We ran PBEsol+DMFT on the LaNiO3(11-20) surface (R-3c, #167) (8.1 Å film) and found that its largest instantaneous d-shell magnetic moment is 1.387 μB.